Formula; Space group; System; Functional; Result; experiment
HfSi2O6; C2/c; -; DFT (r2SCAN); cell volume per atom 13.1 Å³ per atom; -
BiNbO4; Pnna; Pd on Bi's site; r2SCAN, against HSE06's band edges; "donor CTL below the CB minimum 3.44 eV; acceptor ionisation energy (EA − EV) 1.77 eV; deepest defect energy level (above the VBM or below the CBM, whichever is closer) 1.77 eV"; -
zinc-blende SnGe(210) surface; -; -; RPBE; E_surf 0.60 J m⁻²; -
ZnBaS2(210) surface; Pnma; -; DFT (r2SCAN); E_surf 0.56 J m⁻²; -
Au7MgBa12; R-3; -; DFT (r2SCAN); ΔHf -0.55 eV per atom; -
TaTi9Sc8B36; R-3m; -; DFT (r2SCAN); cell volume per atom 9.2 Å³ per atom; -
ferroelectric perovskite cadmium titanate; Pna21; -; the study of doping limits (r2SCAN, against HSE06's band edges); "VBM-referenced Fermi energy at the hole-doping limit 1.54 eV; EC − EF at the n-type doping limit 0.63 eV"; -
Ag3P11; Cm; -; hybrid DFT (HSE06); "calculated Eg^dir 1.86 eV; calculated electronic band gap Eg with SOC included 1.44 eV"; -
RuEu2H6(111) surface; Fm-3m; -; DFT (r2SCAN); adsorption energy of intact H2 (r²SCAN) -0.10 eV; -
SnZnCu2Se2S2; Pmn21; -; DFT (r2SCAN); magnetization M 0.00 μB per atom; -
C49 titanium disilicide; -; -; DFT (r2SCAN); "elastic shear modulus 116 GPa; elastic modulus 270 GPa"; "TiSi2 (C49, Cmcm): Young's modulus 142 GPa (film, wafer curvature); TiSi2 (Fddd): shear modulus 115 GPa"
Pd6La2B; Fm-3m; -; DFT (r2SCAN); cell volume per atom 17.4 Å³ per atom; -
InVO4; Cmcm; (011) surface; DFT (r2SCAN); adsorption energy of intact H2 (r²SCAN) -0.18 eV; -
KBaBiWO6; F-43m; -; G0W0@r2SCAN, before the exciton; calculated fundamental gap from G0W0 without electron–hole interaction 3.31 eV; -
pseudocubic cadmium indium selenide; -; -; r2SCAN+rVV10; ΔHf -0.71 eV per atom; -
In4NiCa(010) surface; Cmcm; ISPIN = 1; r2SCAN+rVV10; E_surf 1.00 J m⁻²; -